First-principles data

unsupported 6-cation-layer (100) slab cleaved from ferroelectric o-HfO2 (Pca21), polar axis ∥ c, double-sided H2O adsorption at 4 per 25 Å² per face by PBEsol on r²SCAN+rVV10 geometries (remark: the same calculation in r2SCAN+rVV10 missed its lab check) -> surface energy (mean of both faces, relative to the crystal and free H2O at 0 K) -1.1 J m⁻², reaction energy per H2O taken up by the bare film (negative if exothermic) -1.074 eV
gaseous RhF5 in the saturated vapor over solid Rh4F20, P21/c molecular crystal with 2 formula units in the primitive unit cell by r²SCAN-D4//rev-vdW-DF2 (remark: the same calculation in rev-vdW-DF2 missed its lab check on differences between like compounds; melting and decomposition are ignored; the crystal's vibrations may need more k-points; a free molecule has an imaginary mode; a free molecule's electronic state is unsure) -> vapor mole fraction yi at P_sat = 1 Torr 1.5e-07